Calculated properties

[r2SCAN + spin-orbit coupling] orthorhombic tantalum(V) oxide (Ta₂O₅) [#55], hole transport (remark: The holes are so heavy that they may hop rather than move in bands, which the calculation assumes): thermoelectric power (TEP) at 900 K with doping of 1e+18 per cubic centimetre = 830 uV/K, thermoelectric power (TEP) at 900 K with doping of 1e+19 per cubic centimetre = 632 uV/K, thermoelectric power (TEP) at 900 K with doping of 1e+20 per cubic centimetre = 434 uV/K, thermoelectric power (TEP) at 900 K with doping of 1e+21 per cubic centimetre = 236 uV/K
[r2SCAN+U + spin-orbit coupling] cubic Ni₂Sc₂O₇ [#227], hole transport (remark: The undoped crystal's own electrons and holes change the coefficient by 10 μV/K or more up to 10¹⁹ per cm³ at 900 K, and the second set's often at heavier doping and lower temperature too. Those values hang on the gap, and on giving electrons and holes the same relaxation time. HSE06 gives these bands a gap of 1.99 eV): thermoelectric power (TEP) at 900 K with doping of 1e+18 per cubic centimetre = 36 uV/K, thermoelectric power (TEP) at 900 K with doping of 1e+19 per cubic centimetre = 569 uV/K, thermoelectric power (TEP) at 900 K with doping of 1e+20 per cubic centimetre = 414 uV/K, thermoelectric power (TEP) at 900 K with doping of 1e+21 per cubic centimetre = 218 uV/K
[HSE06 + spin-orbit coupling] orthorhombic silver(I) selenate (Ag₂SeO₄) [#70], CB electrons: thermoelectric power (TEP) at 900 K with doping of 1e+18 per cubic centimetre = -510 uV/K, thermoelectric power (TEP) at 900 K with doping of 1e+19 per cubic centimetre = -314 uV/K, thermoelectric power (TEP) at 900 K with doping of 1e+20 per cubic centimetre = -137 uV/K
[r2SCAN + spin-orbit coupling] monoclinic BaZrGe₂O₇ [#5], CB electrons: thermoelectric power (TEP) at 900 K with doping of 1e+18 per cubic centimetre = -562 uV/K, thermoelectric power (TEP) at 900 K with doping of 1e+19 per cubic centimetre = -366 uV/K, thermoelectric power (TEP) at 900 K with doping of 1e+20 per cubic centimetre = -185 uV/K, thermoelectric power (TEP) at 900 K with doping of 1e+21 per cubic centimetre = -83 uV/K
[HSE06 + spin-orbit coupling] CsAgCl2 [Cmcm], electrons: thermoelectric power (TEP) at 900 K with doping of 1e+18 per cubic centimetre = -518 uV/K, thermoelectric power (TEP) at 900 K with doping of 1e+19 per cubic centimetre = -321 uV/K, thermoelectric power (TEP) at 900 K with doping of 1e+20 per cubic centimetre = -142 uV/K
[r2SCAN + spin-orbit coupling] AgBi2InS5 [Cmc21], electrons (remark: The undoped crystal's own electrons and holes change the coefficient by 10 μV/K or more up to 10¹⁸ per cm³ at 900 K, and the second set's often at heavier doping and lower temperature too. Those values hang on the gap, and on giving electrons and holes the same relaxation time. r2SCAN usually makes a gap too narrow. HSE06 gives these bands a gap of 1.51 eV): thermoelectric power (TEP) at 900 K with doping of 1e+18 per cubic centimetre = -491 uV/K, thermoelectric power (TEP) at 900 K with doping of 1e+19 per cubic centimetre = -457 uV/K, thermoelectric power (TEP) at 900 K with doping of 1e+20 per cubic centimetre = -268 uV/K, thermoelectric power (TEP) at 900 K with doping of 1e+21 per cubic centimetre = -107 uV/K
[r2SCAN + spin-orbit coupling] tetragonal Sr₃Y₂O₆ [#139], CB electrons: thermoelectric power (TEP) at 900 K with doping of 1e+18 per cubic centimetre = -531 uV/K, thermoelectric power (TEP) at 900 K with doping of 1e+19 per cubic centimetre = -335 uV/K, thermoelectric power (TEP) at 900 K with doping of 1e+20 per cubic centimetre = -160 uV/K
[HSE06 + spin-orbit coupling] orthorhombic Rb₂AgVS₄ [#70], hole transport: thermoelectric power (TEP) at 900 K with doping of 1e+18 per cubic centimetre = 763 uV/K, thermoelectric power (TEP) at 900 K with doping of 1e+19 per cubic centimetre = 564 uV/K, thermoelectric power (TEP) at 900 K with doping of 1e+20 per cubic centimetre = 367 uV/K, thermoelectric power (TEP) at 900 K with doping of 1e+21 per cubic centimetre = 179 uV/K
[r2SCAN + spin-orbit coupling] CsPrS2 [R-3m], electrons: thermoelectric power (TEP) at 900 K with doping of 1e+18 per cubic centimetre = -667 uV/K, thermoelectric power (TEP) at 900 K with doping of 1e+19 per cubic centimetre = -469 uV/K, thermoelectric power (TEP) at 900 K with doping of 1e+20 per cubic centimetre = -275 uV/K, thermoelectric power (TEP) at 900 K with doping of 1e+21 per cubic centimetre = -108 uV/K
[r2SCAN + spin-orbit coupling] orthorhombic niobyl phosphate (NbO(PO₄)) [#33], hole transport: thermoelectric power (TEP) at 900 K with doping of 1e+18 per cubic centimetre = 802 uV/K, thermoelectric power (TEP) at 900 K with doping of 1e+19 per cubic centimetre = 603 uV/K, thermoelectric power (TEP) at 900 K with doping of 1e+20 per cubic centimetre = 405 uV/K, thermoelectric power (TEP) at 900 K with doping of 1e+21 per cubic centimetre = 209 uV/K
[HSE06 + spin-orbit coupling] tetragonal AgCuGa₂Se₄ [#82], CB electrons: thermoelectric power (TEP) at 900 K with doping of 1e+18 per cubic centimetre = -372 uV/K, thermoelectric power (TEP) at 900 K with doping of 1e+19 per cubic centimetre = -187 uV/K, thermoelectric power (TEP) at 900 K with doping of 1e+20 per cubic centimetre = -66 uV/K
[r2SCAN + spin-orbit coupling] orthorhombic Sc₃IrC₄ [#71], CB electrons (remark: The undoped crystal's own electrons and holes change the coefficient by 10 μV/K or more up to 10²¹ per cm³ at 300 K, up to 10²¹ at 600 K and up to 10²¹ at 900 K, and the second set's often at heavier doping and lower temperature too. Those values, of which some even have their sign reversed, hang on the overlap, and on giving electrons and holes the same relaxation time. r2SCAN can close a real gap): thermoelectric power (TEP) at 900 K with doping of 1e+18 per cubic centimetre = 20 uV/K, thermoelectric power (TEP) at 900 K with doping of 1e+19 per cubic centimetre = 20 uV/K, thermoelectric power (TEP) at 900 K with doping of 1e+20 per cubic centimetre = 20 uV/K, thermoelectric power (TEP) at 900 K with doping of 1e+21 per cubic centimetre = 22 uV/K
[r2SCAN + spin-orbit coupling] tetragonal strontium trisulfide (SrS₃) [#113], CB electrons: thermoelectric power (TEP) at 900 K with doping of 1e+18 per cubic centimetre = -734 uV/K, thermoelectric power (TEP) at 900 K with doping of 1e+19 per cubic centimetre = -536 uV/K, thermoelectric power (TEP) at 900 K with doping of 1e+20 per cubic centimetre = -342 uV/K, thermoelectric power (TEP) at 900 K with doping of 1e+21 per cubic centimetre = -164 uV/K
[HSE06 + spin-orbit coupling] HgF2 [Fm-3m], holes: thermoelectric power (TEP) at 900 K with doping of 1e+18 per cubic centimetre = 839 uV/K, thermoelectric power (TEP) at 900 K with doping of 1e+19 per cubic centimetre = 641 uV/K, thermoelectric power (TEP) at 900 K with doping of 1e+20 per cubic centimetre = 444 uV/K, thermoelectric power (TEP) at 900 K with doping of 1e+21 per cubic centimetre = 254 uV/K
[r2SCAN + spin-orbit coupling] tetragonal zinc titanium nitride (ZnTiN₂) [#122], hole transport: thermoelectric power (TEP) at 900 K with doping of 1e+18 per cubic centimetre = 800 uV/K, thermoelectric power (TEP) at 900 K with doping of 1e+19 per cubic centimetre = 602 uV/K, thermoelectric power (TEP) at 900 K with doping of 1e+20 per cubic centimetre = 405 uV/K, thermoelectric power (TEP) at 900 K with doping of 1e+21 per cubic centimetre = 216 uV/K
[r2SCAN + spin-orbit coupling] K3AuO [Pm-3m], holes (remark: The undoped crystal's own electrons and holes change the coefficient by 10 μV/K or more up to 10¹⁹ per cm³ at 600 K and up to 10²⁰ at 900 K, and the second set's often at heavier doping and lower temperature too. Those values, of which some even have their sign reversed, hang on the gap, and on giving electrons and holes the same relaxation time. r2SCAN usually makes a gap too narrow. HSE06 gives these bands a gap of 1.39 eV): thermoelectric power (TEP) at 900 K with doping of 1e+18 per cubic centimetre = -238 uV/K, thermoelectric power (TEP) at 900 K with doping of 1e+19 per cubic centimetre = -112 uV/K, thermoelectric power (TEP) at 900 K with doping of 1e+20 per cubic centimetre = 420 uV/K, thermoelectric power (TEP) at 900 K with doping of 1e+21 per cubic centimetre = 284 uV/K
[r2SCAN + spin-orbit coupling] monoclinic bismuth disulfide (BiS₂) [#12], CB electrons (remark: The undoped crystal's own electrons and holes change the coefficient by 10 μV/K or more up to 10¹⁸ per cm³ at 900 K, and the second set's often at heavier doping and lower temperature too. Those values hang on the gap, and on giving electrons and holes the same relaxation time. r2SCAN usually makes a gap too narrow. HSE06 gives these bands a gap of 1.47 eV): thermoelectric power (TEP) at 900 K with doping of 1e+18 per cubic centimetre = -545 uV/K, thermoelectric power (TEP) at 900 K with doping of 1e+19 per cubic centimetre = -451 uV/K, thermoelectric power (TEP) at 900 K with doping of 1e+20 per cubic centimetre = -257 uV/K, thermoelectric power (TEP) at 900 K with doping of 1e+21 per cubic centimetre = -87 uV/K
[HSE06 + spin-orbit coupling] rhombohedral cadmium(II) chloride (CdCl₂) [#166], hole transport: thermoelectric power (TEP) at 900 K with doping of 1e+18 per cubic centimetre = 895 uV/K, thermoelectric power (TEP) at 900 K with doping of 1e+19 per cubic centimetre = 696 uV/K, thermoelectric power (TEP) at 900 K with doping of 1e+20 per cubic centimetre = 498 uV/K, thermoelectric power (TEP) at 900 K with doping of 1e+21 per cubic centimetre = 300 uV/K
[r2SCAN + spin-orbit coupling] rhombohedral Zn₃In₂Te₆ [#146], hole transport (remark: The undoped crystal's own electrons and holes change the coefficient by 10 μV/K or more up to 10¹⁸ per cm³ at 900 K, and the second set's often at heavier doping and lower temperature too. Those values hang on the gap, and on giving electrons and holes the same relaxation time. r2SCAN usually makes a gap too narrow. HSE06 gives these bands a gap of 1.25 eV): thermoelectric power (TEP) at 900 K with doping of 1e+18 per cubic centimetre = 596 uV/K, thermoelectric power (TEP) at 900 K with doping of 1e+19 per cubic centimetre = 429 uV/K, thermoelectric power (TEP) at 900 K with doping of 1e+20 per cubic centimetre = 237 uV/K, thermoelectric power (TEP) at 900 K with doping of 1e+21 per cubic centimetre = 82 uV/K
[r2SCAN + spin-orbit coupling] rhombohedral Zn₃Al₂S₆ [#146], CB electrons: thermoelectric power (TEP) at 900 K with doping of 1e+18 per cubic centimetre = -491 uV/K, thermoelectric power (TEP) at 900 K with doping of 1e+19 per cubic centimetre = -300 uV/K, thermoelectric power (TEP) at 900 K with doping of 1e+20 per cubic centimetre = -167 uV/K
[HSE06 + spin-orbit coupling] orthorhombic magnesium heptaboride (MgB₇) [#74], hole transport: thermoelectric power (TEP) at 900 K with doping of 1e+18 per cubic centimetre = 750 uV/K, thermoelectric power (TEP) at 900 K with doping of 1e+19 per cubic centimetre = 552 uV/K, thermoelectric power (TEP) at 900 K with doping of 1e+20 per cubic centimetre = 354 uV/K, thermoelectric power (TEP) at 900 K with doping of 1e+21 per cubic centimetre = 164 uV/K
[HSE06 + spin-orbit coupling] rhombohedral K₄ZnAs₂ [#166], hole transport: thermoelectric power (TEP) at 900 K with doping of 1e+18 per cubic centimetre = 786 uV/K, thermoelectric power (TEP) at 900 K with doping of 1e+19 per cubic centimetre = 616 uV/K, thermoelectric power (TEP) at 900 K with doping of 1e+20 per cubic centimetre = 418 uV/K, thermoelectric power (TEP) at 900 K with doping of 1e+21 per cubic centimetre = 215 uV/K
[HSE06 + spin-orbit coupling] monoclinic cesium uranyl tetrachloride (Cs₂UO₂Cl₄) [#12], CB electrons (remark: The electrons are so heavy that they may hop rather than move in bands, which the calculation assumes): thermoelectric power (TEP) at 900 K with doping of 1e+18 per cubic centimetre = -782 uV/K, thermoelectric power (TEP) at 900 K with doping of 1e+19 per cubic centimetre = -583 uV/K, thermoelectric power (TEP) at 900 K with doping of 1e+20 per cubic centimetre = -384 uV/K, thermoelectric power (TEP) at 900 K with doping of 1e+21 per cubic centimetre = -178 uV/K
[r2SCAN + spin-orbit coupling] monoclinic magnesium chromate(VI) (MgCrO₄) [#12], CB electrons (remark: The electrons are so heavy that they may hop rather than move in bands, which the calculation assumes): thermoelectric power (TEP) at 900 K with doping of 1e+18 per cubic centimetre = -832 uV/K, thermoelectric power (TEP) at 900 K with doping of 1e+19 per cubic centimetre = -634 uV/K, thermoelectric power (TEP) at 900 K with doping of 1e+20 per cubic centimetre = -435 uV/K, thermoelectric power (TEP) at 900 K with doping of 1e+21 per cubic centimetre = -237 uV/K